Calculated properties

MnNbSi2 (space group P21) | DFT-r2SCAN | density of states within about 0.2 eV of the Fermi level: 0.433 states/eV per atom | spin polarisation near the Fermi level: 11.40 % | largest spin moment on one atom: 2.450 μB